Computed values

Within LAK with a full core hole on r2SCAN geometries, an O atom (neighbours Ga at 1.85 Å (which has 4 O), Ga at 1.94 Å (4 O), Zn at 1.96 Å (4 O)) in amorphous InGaZnO4 (defect-free, quenched sample 5, 1 eV broadening, energy scale calibrated to ZnO's measured peak) (remark: not checked against measurements; a learned potential made the glass) is found to have an O K-edge absorption cross section at the 1st of 3 peaks of 1.05 Mb, a peak absorption cross section at the oxygen K edge (2nd peak out of 3) of 1.07 Mb and an absolute height of the 3rd of 3 oxygen K-edge absorption peaks of 0.43 Mb.